{"formula": "lutetium cadmium selenide Lu2CdSe4", "sg": "Pnma", "xc": "r²SCAN+rVV10", "formation enthalpy [eV/atom]": -1.67}
{"formula": "cadmium palladium telluride CdPd2Te6", "sg": "Pbca", "xc": "r²SCAN+rVV10", "net magnetization [μ_B/atom]": 0.00}
{"formula": "HgInAsSe", "sg": "R3m", "case": "neutral missing selenium atom, Se-rich", "xc": "r²SCAN+rVV10", "formation energy E_f [eV]": 1.91}
{"formula": "ScInHfO5", "sg": "Pnma", "case": "(011) surface", "xc": "DFT-r2SCAN", "surface energy σ [J/m2]": 0.64}
{"formula": "Ge2Nb9S6", "sg": "P-62m", "xc": "DFT-PBEsol", "formation enthalpy [eV/atom]": -0.90}
{"formula": "indium vanadium chloride InV2Cl6", "sg": "P2/m", "xc": "r²SCAN+rVV10", "formation enthalpy [eV/atom]": -1.56}
{"formula": "indium gallium antimonide InGa4Sb5", "sg": "R3m", "case": "(11-23) surface plane", "xc": "r²SCAN+rVV10", "remark": "may be polar", "surface energy σ [J/m2]": 0.75}
{"formula": "Hf2BN", "sg": "R-3m", "xc": "DFT-r2SCAN", "net magnetization [μ_B/atom]": 0.00}